- AlIn3AsP3 with a thickness of 0.5 µm and a doping concentration of 1 × 10¹⁵ cm⁻³: VASP (PBE) V_BD 25.0 V, common logarithm of the tunnelling current at the onset of breakdown -1.50 A/cm², electron ionization threshold energy 2.74 eV, electron drift velocity v_n at electrical breakdown 0.575 10⁷ cm/s
- Cd3SiO5 in P4/nmm: r2SCAN ΔE_f -1.89 eV per atom
- Au grown on Pd(100) at 330 K with a deposition rate of 0.002 ML/s: VASP (PBE) surface diffusion barrier on terraces 0.601 eV, step-descent barrier 0.497 eV, log₁₀ of the surface density of islands in 1/cm² 12.14, uncovered seed fraction at 1 ML 1.14 %, fraction exchanged into the seed 0.0 %
- Au3Pd2Sm in P6/mmm: r2SCAN cell volume per atom 19.4 Å3/atom
- CN|Si3|Br at +2% strain with 25×10¹² electrons per cm²: our DFT code (LDA, charged gate) ΔE_g (Stark) -51 meV
- magnesium-doped CuScO2 with a dopant concentration of 10^19.8 cm⁻³, annealed at 400 °C after growth at 1100 °C, an anion share of 0.45, a copper share of 1 and a hydrogen partial pressure of 10^−2 bar: HSE06 defect energies in mass-action equilibrium (remark: hydrogen from H2 or its compound with the anion, whichever gives it the lower chemical potential) log₁₀ of the hole density in cm⁻³ 18.92
- Pt3Ag/Ir(111) under +2% strain at 110 °C: VASP (RPBE) center of the d band -2.21 eV, minimum exchange energy with the second layer 0.88 eV, metal–adsorbate stretching frequency of CO adsorbed atop 477 cm⁻¹, thermal desorption temperature 344 K, Θ_CO 0.25 ML
- MgRbH3 in Pm-3m: r2SCAN static dielectric constant κ 8.9